Crystal	Symmetry	Case	Functional	Remark	Result
PbGeI₄	#12	ultrathin sheet, 2 ML	LDA	doubtful	harmonic average of the effective mass of holes over crystal directions 1.095 m₀
LaNbSi3	P63/mmc	Sr substituting for La, 1 in 6	r2SCAN	-	DOS near EF (about ±0.4 eV) 0.403 states/eV per atom